SrAu3Zn2 [P6/mmm] by AM05 → DOS within ~0.4 eV of E_F 0.405 states/eV per atom
Zr₄AuSnC₂ [#187], Pt substitutional on Au, sublattice concentration 1/4 by HSE06 hybrid DFT → DOS within ~0.4 eV of E_F 0.436 states/eV per atom
MoNi₅ [#189], W substitutional on Mo, sublattice concentration 1/6 by DFT (PBEsol) → DOS within ~0.4 eV of E_F 1.121 states/eV per atom
Ti6Ir7Al16 [Fm-3m] by DFT (PBEsol) (remark: doubtful) → DOS within ~0.4 eV of E_F 0.529 states/eV per atom
Ga₂Al₂PSb₃ [#8] by r2SCAN meta-GGA → DOS within ~0.4 eV of E_F 0.048 states/eV per atom
La₅Tl₃ [#140] by MS1 → DOS within ~0.4 eV of E_F 0.985 states/eV per atom
BaRhPtIn₂ [#129] by MS1 → DOS within ~0.4 eV of E_F 0.463 states/eV per atom
PdGaO₂ [#194], neutral interstitial H, 32-atom supercell by DFT (PBEsol) → DOS within ~0.4 eV of E_F 0.173 states/eV per atom
2H-NbS₂, Sb substitutional on Nb, sublattice concentration 1/8 by DFT (PBEsol) → DOS within ~0.4 eV of E_F 0.612 states/eV per atom
MgSc2Au [P4/mmm], neutral Sc vacancy, 32-atom cell by r2SCAN meta-GGA → DOS within ~0.4 eV of E_F 0.639 states/eV per atom
In₄N₂AsSb [#25], P substitutional on As, sublattice concentration 1/4 by HSE06 hybrid DFT → DOS within ~0.4 eV of E_F 0.137 states/eV per atom
Sr₇In₃O₂ [#10] by SCAN+rVV10 → DOS within ~0.4 eV of E_F 0.429 states/eV per atom